Simulation summary

[r²SCAN+U] Cs3CeF6 (space group Fm-3m): magnetic moment per atom = 0.10 Bohr magnetons per atom
[r2SCAN] Ag2Zn3Al (space group C2/m): ε_2 at 3 eV excluding the intraband (Drude) term = 9.1, ε_2 at 5 eV excluding the intraband (Drude) term = 2.3
[r2SCAN] CeRu4Sn6 (space group I-42m): occupation n_5s per Sn atom = 1.4, normalized first moment of the occupied Sn 5s projected density of states about E_F = -7.30 eV, occupation n_5p per Sn atom = 2.4, normalized first moment of the occupied Sn 5p projected density of states about E_F = -2.80 eV
[r2SCAN] Pd6Zn2P (space group P-62m): shortest Pd–P distance = 2.35 Å, shortest Pd–Zn distance = 2.58 Å
[HSE06] MgMnTeO6 (space group P312): calculated minimum vertical gap between the valence and conduction bands = 4.10 eV, calculated energy gap including spin-orbit interaction = 3.87 eV
[r²SCAN+rVV10] C7H7Cl2NO2S (space group P-1): occupation n_2p per N atom = 3.9, nitrogen 2p band centre (filled states only, valence band top at zero) = -5.69 eV, occupation n_3p per S atom = 1.4, sulfur 3p band centre (filled states only, valence band top at zero) = -7.44 eV, occupation n_3p per Cl atom = 5.1, chlorine 3p band centre (filled states only, valence band top at zero) = -3.36 eV
[r2SCAN] TaW7 (space group P4/mmm): volume = 16.1 A^3/atom
[r2SCAN] BaCuInS3 (space group Cmcm): m_e* along a = 0.26 m_0, effective electron mass in the b direction = 0.32 m_0, electron effective mass m_e* along the c direction = 0.40 m_0
[r2SCAN] vanadium diantimonide (space group I4/mcm): plasma frequency = 2.18 eV, √⟨v_F²⟩ = 3.02 ×10⁵ m/s, ρ_0 × λ = 35.2 ×10⁻¹⁶ Ω m², lowest plasma frequency ω_p = 1.90 eV, maximum plasma energy ħω_p = 2.65 eV, resistivity × MFP along the best axis = 28.6 ×10⁻¹⁶ Ω m²
[r²SCAN+rVV10] Cs5RbCl6 (space group C2/m): electron effective mass = 0.42 m_0
[r2SCAN] Ce2Mo2C3 (space group C2/m): average volume of cerium atoms by Bader partitioning = 18.9 Å3, average volume of molybdenum atoms by Bader partitioning = 15.7 Å3, average volume of carbon atoms by Bader partitioning = 12.4 Å3
[r²SCAN+U] Ac3CoMn2O9 (space group P-3m1): calculated width of the forbidden gap in the insulating spin sub-band = 2.59 eV
[r²SCAN + spin-orbit coupling] InPS4 (space group I-4): valence-band spin splitting Δ_v = 0.00 meV, conduction-band spin splitting = 0.00 meV
[r2SCAN] SrSnN (space group P4/nmm): electric field gradient (EFG) V_zz at strontium nuclei = 1.82 ×10²¹ V/m², EFG asymmetry (Sr) = 0.00, magnitude of C_Q(Sr) = 13.4 MHz, highest ν_NQR(Sr) = 2.24 MHz, electric field gradient (EFG) V_zz at tin nuclei = -19.0 ×10²¹ V/m², EFG asymmetry (Sn) = 0.00
[r2SCAN] NZP-type SrZr4(PO4)6: bulk modulus under hydrostatic loading = 60.1 GPa
[r2SCAN] K2Cr2SnS6 (space group C2/m): electric field gradient (EFG) V_zz at potassium nuclei = -2.75 ×10²¹ V/m², EFG asymmetry (K) = 0.13, magnitude of C_Q(K) = 4.01 MHz, highest ν_NQR(K) = 2.01 MHz, electric field gradient (EFG) V_zz at chromium nuclei = 0.40 ×10²¹ V/m², EFG asymmetry (Cr) = 0.46
[r2SCAN] ordered Hf0.75Ti0.25N (space group Pm-3m): average volume of hafnium atoms by Bader partitioning = 10.8 Å3, average volume of titanium atoms by Bader partitioning = 8.8 Å3, average volume of nitrogen atoms by Bader partitioning = 12.0 Å3
[r²SCAN + spin-orbit coupling] ordered Mg0.75Zn0.25O (space group P4/mmm): valence-band spin splitting Δ_v = 0.00 meV, k-linear spin-splitting coefficient of the valence band = 0.00 eV Å, conduction-band spin splitting = 0.00 meV, spin-splitting coefficient α for conduction electrons = 0.00 eV Å
[HSE06] Mg2Mn3O8 (space group Pmn2_1): calculated minimum vertical gap between the valence and conduction bands = 3.54 eV
[r2SCAN] La2MnRh3P4 (space group P-4m2): shortest Rh–P distance = 2.35 Å, shortest Mn–P distance = 2.50 Å, shortest La–P distance = 3.14 Å
[r2SCAN] Sc3TiNb3N8 (space group R-3m): occupation n_3d per Sc atom = 1.5, normalized first moment of the occupied Sc 3d projected density of states about E_F = -4.11 eV, occupation n_3d per Ti atom = 2.2, normalized first moment of the occupied Ti 3d projected density of states about E_F = -4.54 eV, occupation n_4d per Nb atom = 3.2, normalized first moment of the occupied Nb 4d projected density of states about E_F = -4.45 eV
[r2SCAN] Nb5B2P (space group I4/mcm): g(E_F) = 0.21 per eV per atom
[r2SCAN] Sc2PtAg (space group Fm-3m) (remark: metallic, and in good metals electrons carry most of the heat): B/G ratio = 3.07, longitudinal speed of sound = 4.44 km/s, transverse speed of sound = 2.12 km/s, average elastic wave velocity v_m = 2.38 km/s, characteristic Debye temperature Θ = 267 K, minimum lattice thermal conductivity κ_min = 0.69 W/m-K
[r2SCAN] RbCuSb2Se4·H2O (space group Pnma): energy above the ground-state hull = 12 meV/atom, energy of cohesion = 3.15 eV/atom, mass per unit volume = 4.94 g/cc, formation energy with SOC = -0.661 eV/atom
[r²SCAN+rVV10] Ca2Ga2Se2S3 (space group P-3m1): average volume of calcium atoms by Bader partitioning = 12.8 Å3, average volume of gallium atoms by Bader partitioning = 14.5 Å3, average volume of selenium atoms by Bader partitioning = 34.2 Å3, average volume of sulfur atoms by Bader partitioning = 31.1 Å3
[r²SCAN+rVV10] MgAs2S4 (space group C2/m): electron effective mass = 0.38 m_0
[r²SCAN+U] EuRh3B (space group Pm-3m): magnetic ordering (Curie) temperature = 162 K, T_ord (mean field) = 183 K, Curie-Weiss temperature θ_CW = 183 K, magnon bandwidth W = 18 meV
[r2SCAN] trirubidium hydrogen diselenate (space group C2/c): B/G ratio = 2.04, longitudinal speed of sound = 3.24 km/s, transverse speed of sound = 1.77 km/s, average elastic wave velocity v_m = 1.97 km/s, characteristic Debye temperature Θ = 227 K, minimum lattice thermal conductivity κ_min = 0.57 W/m-K
[r2SCAN] TiCu2Zn3 (space group P4/mmm): ε′(633 nm) = -5.8, imaginary part of the dielectric function at 633 nm = 14
[r²SCAN+rVV10 shifted to the HSE06 gap] Cs6CaS4 (space group P63mc): energy at which direct absorption first reaches 1 per micrometre = 3.41 eV, calculated onset–gap separation (E_onset − E_gap) = 0.47 eV, energy at which direct absorption first reaches 10 per micrometre = 3.95 eV, 589 nm absorption coefficient due to k-conserving transitions = 0.00 per μm, photovoltaic efficiency limit of a 0.5 μm film from direct optical transitions = 1.5 %
[r²SCAN+rVV10] Cs3NaU2Se6 (space group C2/m): average Bader charge of Cs = 0.77 e, average Bader charge of Na = 0.86 e, average Bader charge of U = 1.98 e, average Bader charge of Se = -1.19 e
[r2SCAN] CaNi4Zn (space group P-6m2): magnitude of C_Q(Zn) = 24.2 MHz, highest ν_NQR(Zn) = 7.26 MHz